Calculations on the CuSe2 (0001) surface (space group P6_3/mmc) (9.7 Å slab) with SCAN+rVV10 (remark: doubtful: it includes the strain energy of another functional's geometry) yield a surface energy of 0.80 J/m^2.